First-principles data

Q: What does LAK on r²SCAN geometries give for an O atom (bonded to 3 Ga; 2.77 Å from the defect) at an O vacancy with one H 3.0 Å away (charge -1; as H on metal; the missing O was bonded to 3 Ga; the metals nearest to the vacant site are Ga at 1.0 Å, Ga at 1.8 Å, Ga at 2.5 Å, Ga at 3.0 Å and Ga at 3.2 Å) in glassy Ga2O3 (remark: such values missed their lab check; a learned potential made the glass; metals trap two of the electrons; includes a lasting rearrangement of the glass)?
A: The nuclear quadrupole coupling constant C_Q of ¹⁷O is 4.39 MHz.

Task: estimate the HSE06 on r²SCAN geometries result for an O atom (bonded to 1 In and 2 Zn; 3.56 Å from the defect) at an O vacancy holding one H (charge +1; as H on metal; the missing O was bonded to 1 In and 3 Zn; nearest metals Zn at 1.7 Å, Zn at 2.0 Å, Zn at 2.3 Å, In at 2.8 Å and In at 3.1 Å) in non-crystalline In-Zn oxide of metal composition In:Zn = 1:2 (remark: such values missed their lab check; a learned potential made the glass; includes a lasting rearrangement of the glass).
Answer: nuclear quadrupole coupling constant C_Q of ¹⁷O 3.03 MHz

Q: What does r2SCAN give for an O atom (bonded to 4 In; 2.90 Å from the defect) at interstitial H (charge -1; as a hydroxyl; nearest metals In at 2.6 Å, In at 2.7 Å, In at 2.7 Å, In at 2.7 Å and In at 2.9 Å) in amorphous In2O3 (remark: such values missed their lab check; a learned potential made the glass; it may ionize in a larger cell; metals trap two of the electrons, and in HSE06 such forms are almost never as stable as charge +1; the sign means little, as η is near 1)?
A: The nuclear quadrupole coupling constant C_Q of ¹⁷O is -2.09 MHz and the EFG asymmetry parameter η is 0.99.

Q: What does LAK on r²SCAN geometries give for an O atom (bonded to 1 In and 3 Zn; to 1 Ga and 2 Zn without the defect; 2.66 Å from the defect) at an O vacancy holding two H (charge 0; as two H on metals; the missing O was bonded to 1 In and 3 Zn; nearest metals Zn at 1.8 Å, In at 1.9 Å, Zn at 2.0 Å, Zn at 3.2 Å and Zn at 3.2 Å) in low-density non-crystalline InGaZnO4 (mass density 4.75 g/cm³) (remark: such values missed their lab check; a learned potential made the glass; includes a lasting rearrangement of the glass)?
A: The nuclear quadrupole coupling constant C_Q of ¹⁷O is 2.30 MHz.

Q: What does HSE06 on r²SCAN geometries give for an O atom (bonded to 4 In and 1 Zn; 2.33 Å from the defect) at an O vacancy holding one H (charge -1; as H on metal; the missing O was bonded to 3 In; nearest metals In at 1.7 Å, In at 2.3 Å, In at 2.5 Å, In at 3.0 Å and In at 3.0 Å) in non-crystalline In-Zn oxide of metal composition In:Zn = 2:1 (remark: such values missed their lab check; a learned potential made the glass; the structure isn't a minimum in HSE06; it may ionize in a larger cell; metals trap two of the electrons, and in HSE06 such forms are almost never as stable as charge +1)?
A: The nuclear quadrupole coupling constant C_Q of ¹⁷O is -2.12 MHz.

Task: estimate the LAK on r²SCAN geometries result for an O atom (neighbours Ga at 1.99 Å (which has 5 O), In at 2.15 Å (5 O), In at 2.18 Å (6 O), In at 2.45 Å (5 O); 2.8 Å from the defect) at an O vacancy (charge +2; the missing O was bonded to 3 In; nearest metals In at 2.7 Å, In at 2.7 Å, Ga at 2.8 Å, In at 2.9 Å and In at 3.2 Å) in non-crystalline In-Ga oxide of metal composition In:Ga = 1:1 (remark: such values missed their lab check; a learned potential made the glass).
Answer: nuclear quadrupole coupling constant C_Q of ¹⁷O 3.66 MHz and EFG asymmetry parameter η 0.66

Task: estimate the LAK on r²SCAN geometries result for an O atom (bonded to 2 Ga and 1 Zn; 2.34 Å from the defect) at an O vacancy (charge 0; the missing O was bonded to 3 Ga; nearest metals Ga at 1.2 Å, Ga at 1.7 Å, Ga at 2.6 Å, Ga at 3.1 Å and Ga at 3.1 Å) in non-crystalline Ga-Zn oxide of metal composition Ga:Zn = 5:1 (remark: such values missed their lab check; a learned potential made the glass; includes a lasting rearrangement of the glass).
Answer: nuclear quadrupole coupling constant C_Q of ¹⁷O 4.92 MHz

Q: What does HSE06 on r²SCAN geometries give for an O atom (bonded to 1 Ga and 2 Zn; 3.02 Å from the defect) at an O vacancy holding two H (charge +2; as one H on metal and a hydroxyl; the missing O was bonded to 1 Ga and 3 Zn; nearest metals Ga at 1.8 Å, Zn at 1.9 Å, Zn at 2.5 Å, Ga at 3.2 Å and Zn at 3.2 Å) in non-crystalline Ga-Zn oxide of metal composition Ga:Zn = 1:5 (remark: such values missed their lab check; a learned potential made the glass)?
A: The nuclear quadrupole coupling constant C_Q of ¹⁷O is 5.68 MHz.

Task: estimate the HSE06 on r²SCAN geometries result for an O atom (bonded to 2 In and 1 Ga; 3.74 Å from the defect) at an O vacancy (charge 0; the missing O was bonded to 2 In, 1 Ga and 1 Zn; nearest metals Zn at 1.7 Å, Ga at 2.0 Å, In at 2.4 Å, In at 2.6 Å and Ga at 3.2 Å) in amorphous multicomponent oxide with In, Ga and Zn cations in a mole ratio of 4:1:1 (remark: such values missed their lab check; a learned potential made the glass).
Answer: nuclear quadrupole coupling constant C_Q of ¹⁷O 3.76 MHz

Task: estimate the LAK on r²SCAN geometries result for an O atom (bonded to 3 In and 1 Zn; to 3 In without the defect; 3.03 Å from the defect) at an O vacancy with one H 3.7 Å away (charge -1; as H on metal; the missing O was bonded to 1 In, 1 Ga and 2 Zn; the metals nearest to the vacant site are Zn at 1.6 Å, In at 2.0 Å, In at 2.2 Å, Zn at 2.3 Å and Ga at 3.0 Å) in amorphous multicomponent oxide with In, Ga and Zn cations in a mole ratio of 4:2:3 (remark: such values missed their lab check; a learned potential made the glass; it may ionize in a larger cell; metals trap two of the electrons, and in HSE06 such forms are almost never as stable as charge +1).
Answer: nuclear quadrupole coupling constant C_Q of ¹⁷O 3.30 MHz

Q: What does HSE06 on r²SCAN geometries give for an O atom (bonded to 2 In and 1 Ga at 1.87 to 2.16 Å) (the lower in coupling of 2 such) in amorphous multicomponent oxide with In, Ga and Zn cations in a mole ratio of 3:1:1 (melt-quench model no. 6, without defects) (remark: such values missed their lab check; a learned potential made the glass)?
A: The nuclear quadrupole coupling constant C_Q of ¹⁷O is 2.73 MHz.

Q: What does LAK on r²SCAN geometries give for an O atom (bonded to 1 In and 2 Ga; 2.72 Å from the defect) at interstitial H (charge -1; as a hydroxyl; nearest metals Ga at 2.4 Å, Ga at 2.5 Å, Ga at 2.5 Å, In at 2.9 Å and Ga at 3.2 Å) in non-crystalline In-Ga oxide of metal composition In:Ga = 1:2 (remark: such values missed their lab check; a learned potential made the glass; metals trap two of the electrons, and in HSE06 such forms are almost never as stable as charge +1)?
A: The nuclear quadrupole coupling constant C_Q of ¹⁷O is -5.92 MHz.

Task: estimate the LAK on r²SCAN geometries result for an O atom (bonded to 4 Zn; 3.14 Å from the defect) at an O vacancy (charge +2; the missing O was bonded to 1 Ga and 3 Zn; nearest metals Ga at 2.1 Å, Zn at 2.4 Å, Zn at 2.4 Å, Zn at 2.6 Å and Zn at 3.3 Å) in non-crystalline Ga-Zn oxide of metal composition Ga:Zn = 1:2 (remark: such values missed their lab check; a learned potential made the glass; includes a lasting rearrangement of the glass; the sign means little, as η is near 1).
Answer: nuclear quadrupole coupling constant C_Q of ¹⁷O 1.53 MHz

Q: What does LAK on r²SCAN geometries give for an O atom (bonded to 2 In and 1 Ga; to 3 In and 1 Ga without the defect; 2.55 Å from the defect) at interstitial H (charge -1; as H on metal; nearest metals In at 1.8 Å, In at 2.0 Å, Ga at 2.9 Å, In at 3.1 Å and In at 3.3 Å) in non-crystalline In-Ga oxide of metal composition In:Ga = 3:1 (remark: such values missed their lab check; a learned potential made the glass; usually not the lowest form at this charge)?
A: The nuclear quadrupole coupling constant C_Q of ¹⁷O is -2.75 MHz.

Q: What does HSE06 on r²SCAN geometries give for an O atom (bonded to 1 Ga and 2 Zn; 2.94 Å from the defect) at an O vacancy holding one H (charge +1; as H on metal; the missing O was bonded to 2 Ga and 1 Zn; nearest metals Ga at 1.6 Å, Zn at 1.9 Å, Ga at 2.1 Å, Zn at 3.4 Å and Zn at 3.7 Å) in non-crystalline Ga-Zn oxide of metal composition Ga:Zn = 2:1 (remark: such values missed their lab check; a learned potential made the glass)?
A: The nuclear quadrupole coupling constant C_Q of ¹⁷O is -5.33 MHz.

Task: estimate the r2SCAN result for an O atom (bonded to 3 Ga; 3.23 Å from the defect) at an O vacancy holding one H (charge -1; as H on metal; the missing O was bonded to 3 Ga; nearest metals Ga at 1.4 Å, Ga at 1.9 Å, Ga at 2.0 Å, Ga at 3.2 Å and Ga at 3.5 Å) in non-crystalline In-Ga oxide of metal composition In:Ga = 1:5 (remark: such values missed their lab check; a learned potential made the glass; metals trap two of the electrons, and in HSE06 such forms are almost never as stable as charge +1).
Answer: nuclear quadrupole coupling constant C_Q of ¹⁷O 4.61 MHz and EFG asymmetry parameter η 0.69